wurtzite AlN(0001) thin-film capacitor with its top and bottom W(110) electrodes shorted together, 8 cation planes thick, bcc W strained to fit the film, abrupt single-domain model, polarized from bottom to top, with one N vacancy in the layer of cation plane 7 from the bottom, one per 42 Å², neutral cell, planes counted from the interface that the polarization points away from; r2SCAN+rVV10 (remark: not checked against measurements); defect-induced band shift relative to the Fermi level in cation plane 1: -0.05 eV; defect-induced band shift relative to the Fermi level in cation plane 2: -0.24 eV; defect-induced band shift relative to the Fermi level in cation plane 3: -0.45 eV; defect-induced band shift relative to the Fermi level in cation plane 4: -0.65 eV; defect-induced band shift relative to the Fermi level in cation plane 5: -0.86 eV; defect-induced band shift relative to the Fermi level in cation plane 6: -1.06 eV
zero-bias MIM junction of FE Hf0.5Zr0.5O2(001) (Pca2_1) with W(110) on both sides, 8 cation planes, ordered alloy film, bcc W strained in-plane to the film, monodomain with abrupt interfaces, P from cubic fluorite, up-polarized (bottom to top), one interstitial H between planes 6 and 7 of cations from the bottom, density one per 79 Å², neutral cell, planes numbered from the interface P points away from; r2SCAN+rVV10 (remark: not checked against measurements); defect-induced band shift relative to the Fermi level in cation plane 1: -0.05 eV; defect-induced band shift relative to the Fermi level in cation plane 2: -0.13 eV; defect-induced band shift relative to the Fermi level in cation plane 3: -0.19 eV; defect-induced band shift relative to the Fermi level in cation plane 4: -0.26 eV; defect-induced band shift relative to the Fermi level in cation plane 5: -0.33 eV; defect-induced band shift relative to the Fermi level in cation plane 6: -0.40 eV
a shorted capacitor of polar (Pca21) Hf0.5Zr0.5O2 (001) between Au(111) electrodes, 8 cation planes thick, ordered alloy, fcc Au strained to fit the film, abrupt single-domain model, polarization counted from cubic fluorite, polarized from bottom to top, with one O moved from the film's outermost layer into the electrode at the bottom interface, one per 79 Å², neutral cell, planes counted from the interface that the polarization points away from; r2SCAN+rVV10 (remark: not checked against measurements; an electrode reconstructed); defect-induced band shift relative to the Fermi level in cation plane 1: -0.77 eV; defect-induced band shift relative to the Fermi level in cation plane 2: -0.82 eV; defect-induced band shift relative to the Fermi level in cation plane 3: -0.65 eV; defect-induced band shift relative to the Fermi level in cation plane 4: -0.47 eV; defect-induced band shift relative to the Fermi level in cation plane 5: -0.29 eV; defect-induced band shift relative to the Fermi level in cation plane 6: -0.14 eV
a shorted capacitor of wurtzite Al0.67Sc0.33N (0001) between Pt(111) electrodes, 8 cation planes thick, ordered alloy with zigzag chains of the rarer cation, fcc Pt strained to fit the film, abrupt single-domain model, polarized from bottom to top, with one N vacancy in the layer of cation plane 2 from the bottom, one per 55 Å², neutral cell, planes counted from the interface that the polarization points away from; r2SCAN+rVV10 (remark: not checked against measurements); defect-induced band shift relative to the Fermi level in cation plane 1: -0.19 eV; defect-induced band shift relative to the Fermi level in cation plane 2: -0.31 eV; defect-induced band shift relative to the Fermi level in cation plane 3: -0.09 eV; defect-induced band shift relative to the Fermi level in cation plane 4: -0.07 eV; defect-induced band shift relative to the Fermi level in cation plane 5: -0.08 eV; defect-induced band shift relative to the Fermi level in cation plane 6: -0.07 eV
RhAl(110)/w-AlN(0001)/RhAl(110) heterostructure under short-circuit boundary conditions, 8 cation planes thick, CsCl-type RhAl strained to fit the film, abrupt single-domain model, polarized from bottom to top, with one N vacancy in the outermost layer at the bottom interface, one per 83 Å², neutral cell, planes counted from the interface that the polarization points away from; r2SCAN+rVV10 (remark: not checked against measurements; the electrode is strained by up to 6.4%; an electrode reconstructed); defect-induced band shift relative to the Fermi level in cation plane 1: -0.15 eV; defect-induced band shift relative to the Fermi level in cation plane 2: -0.08 eV; defect-induced band shift relative to the Fermi level in cation plane 3: -0.06 eV; defect-induced band shift relative to the Fermi level in cation plane 4: -0.05 eV; defect-induced band shift relative to the Fermi level in cation plane 5: -0.03 eV; defect-induced band shift relative to the Fermi level in cation plane 6: -0.02 eV